DFT results

We ran r²SCAN+rVV10 on a Cl atom (bonded to 3 W of the surface; one of 2 alike) of the adsorbed product of the step MoCl4* → MoCl3* + Cl* (earlier: MoCl5 dissociates at its bond to Cl) on clean W(110) (coverage 0.88 per nm²) (remark: the product may have lower forms) and found that its shortest Cl(adsorbate)–W(surface) bond length is 2.49 Å, its d_max(Cl–W_surf) is 2.60 Å and its vertical distance above the highest heavy atom of the adsorbate-free surface is 1.9 Å.